Simulation summary

Crystal & Space group & Case & Method & Remark & Result \\
\hline
coesite (SiO2) & - & Al-for-Si substitution (Al_{Si}) (site 2 of 2), on 1 of 8 sublattice sites & PBE & - & net spin magnetisation per cell 1 Bohr magnetons; largest local spin magnetic moment μ_spin 0.180 Bohr magnetons \\
rhombohedral Al2 C1 S1 & R3m & P-for-C substitution (P_{C}), on 1 of 16 sublattice sites & PBEsol & doubtful & net spin magnetisation per cell 0.249 Bohr magnetons; largest local spin magnetic moment μ_spin 0.001 Bohr magnetons \\
tetragonal Al3 Co1 Pt1 Ru1 & P4mm & Ni-for-Ru substitution (Ni_{Ru}), on 1 of 4 sublattice sites & PBEsol & doubtful & net spin magnetisation per cell 1.424 Bohr magnetons \\
orthorhombic ordered Li2MgSi0.5Sn0.5 & Cmm2 & neutral Si-site vacancy (V_{Si}), simulation box of 32 atoms & PBE & doubtful: the moment doesn't fit the electron count, so bands are partly filled on this k-mesh & net spin magnetisation per cell 0.739 Bohr magnetons; largest local spin magnetic moment μ_spin 0.014 Bohr magnetons \\
tetragonal Fe2 O4 Zn1 & I41/amd & neutral O-site vacancy (V_{O}), simulation box of 28 atoms & PBE & doubtful: the moment doesn't fit the electron count, so bands are partly filled on this k-mesh & net spin magnetisation per cell 0.675 Bohr magnetons; largest local spin magnetic moment μ_spin 3.824 Bohr magnetons \\
Mg2Zn3S4Se & Cm & neutral Mg vacancy (next to 3 S and 1 Se), 30-atom cell & PBEsol & doubtful: the moment doesn't fit the electron count, so bands are partly filled on this k-mesh & net spin magnetisation per cell 0.520 Bohr magnetons; largest local spin magnetic moment μ_spin 0.105 Bohr magnetons \\
stibiocolumbite (SbNbO4) & - & Sn-for-Sb substitution (Sn_{Sb}), x_Sn = 12.5% & PBEsol & - & net spin magnetisation per cell 1 Bohr magnetons; largest local spin magnetic moment μ_spin 0.106 Bohr magnetons \\
monoclinic ordered Sn0.5GeSi1.5N4 & Pm & Al-for-Si substitution (Al_{Si}) (site 1 of 3), on 1 of 6 sublattice sites & PBE & doubtful: the moment doesn't fit the electron count, so bands are partly filled on this k-mesh & net spin magnetisation per cell 0.759 Bohr magnetons; largest local spin magnetic moment μ_spin 0.145 Bohr magnetons \\
C & - & Li substituting for C in a sheet, 2.08% Li & PBE & doubtful: the moment doesn't fit the electron count, so bands are partly filled on this k-mesh & net spin magnetisation per cell 2 Bohr magnetons; largest local spin magnetic moment μ_spin 0.205 Bohr magnetons \\
Mn4Al11 & P-1 & Cr substituting for Mn (site 1 of 2), 1 in 8 & PBE & doubtful: the moment doesn't fit the electron count, so bands are partly filled on this k-mesh & net spin magnetisation per cell 3.114 Bohr magnetons; largest local spin magnetic moment μ_spin 1.211 Bohr magnetons \\
ZnTe & F-43m & neutral Zn-on-Te antisite, 32-atom cell & PBE & doubtful: the moment doesn't fit the electron count, so bands are partly filled on this k-mesh & net spin magnetisation per cell 1.752 Bohr magnetons; largest local spin magnetic moment μ_spin 0.161 Bohr magnetons \\
tetragonal ordered In0.125Ga0.75Al0.125N & P-42m & neutral Ga-site vacancy (V_{Ga}) (site 1 of 3), simulation box of 32 atoms & PBE & - & net spin magnetisation per cell 3 Bohr magnetons; largest local spin magnetic moment μ_spin 0.451 Bohr magnetons \\
L10 NiCu & P4/mmm & Mn substituting for Cu, 1 in 16 & PBE & - & net spin magnetisation per cell 5.937 Bohr magnetons; largest local spin magnetic moment μ_spin 3.103 Bohr magnetons \\
fergusonite YNbO4 & C2/c & N-for-O substitution (N_{O}) (3-fold site), x_N = 6.25% & PBEsol & - & net spin magnetisation per cell 1 Bohr magnetons; largest local spin magnetic moment μ_spin 0.502 Bohr magnetons \\
monoclinic ordered Ge0.75Si0.25O2 & C2 & Bi-for-Ge substitution (Bi_{Ge}) (site 2 of 2), x_Bi = 8.33% & vdW-DF2 & - & net spin magnetisation per cell 1 Bohr magnetons; largest local spin magnetic moment μ_spin 0.261 Bohr magnetons \\
hexagonal ordered W0.5Mo0.5Se2 & P-6m2 & Sb-for-Se substitution (Sb_{Se}) (next to 3 Mo), on 1 of 16 sublattice sites & PBEsol & doubtful & net spin magnetisation per cell 0.191 Bohr magnetons; largest local spin magnetic moment μ_spin 0.037 Bohr magnetons \\
Ge2SiN4 & Cc & neutral Ge vacancy (site 1 of 2), 28-atom cell & PBE & - & net spin magnetisation per cell 4 Bohr magnetons \\
monoclinic ordered Hf0.5Zr0.5S1.5Se0.5 & Pm & Cl-for-S substitution (Cl_{S}) (site 3 of 3), on 1 of 12 sublattice sites & PBE+D3(BJ) & doubtful & net spin magnetisation per cell 0.021 Bohr magnetons; largest local spin magnetic moment μ_spin 0.002 Bohr magnetons \\
BaCuF4 & Cmc21 & neutral F vacancy (site 1 of 4), 24-atom cell & PBEsol & - & net spin magnetisation per cell 1 Bohr magnetons; largest local spin magnetic moment μ_spin 0.590 Bohr magnetons \\
monoclinic ordered YTa0.5Nb0.5O4 & C2 & neutral Y-site vacancy (V_{Y}) (site 2 of 2), simulation box of 24 atoms & PBEsol & doubtful: the moment doesn't fit the electron count, so bands are partly filled on this k-mesh & net spin magnetisation per cell 1.573 Bohr magnetons; largest local spin magnetic moment μ_spin 0.199 Bohr magnetons \\
monoclinic ordered Ga0.8Al0.2As & Cm & neutral As-site vacancy (V_{As}) (site 3 of 5), simulation box of 30 atoms & PBE+D3 & doubtful & net spin magnetisation per cell 0.246 Bohr magnetons; largest local spin magnetic moment μ_spin 0.078 Bohr magnetons \\
hexagonal ordered GaSe0.5S0.5 & P-6m2 & P-for-S substitution (P_{S}), x_P = 12.5% & LDA & doubtful: the moment doesn't fit the electron count, so bands are partly filled on this k-mesh & net spin magnetisation per cell 0.545 Bohr magnetons; largest local spin magnetic moment μ_spin 0.120 Bohr magnetons \\
monoclinic Ge1 O6 Si2 & C2 & Ga-for-Si substitution (Ga_{Si}), on 1 of 8 sublattice sites & PBE & - & net spin magnetisation per cell 1 Bohr magnetons; largest local spin magnetic moment μ_spin 0.145 Bohr magnetons \\
tetragonal Bi2 Cl1 O4 Y1 & P4/mmm & Ti-for-Bi substitution (Ti_{Bi}), on 1 of 8 sublattice sites & PBE & - & net spin magnetisation per cell 0.972 Bohr magnetons; largest local spin magnetic moment μ_spin 0.639 Bohr magnetons \\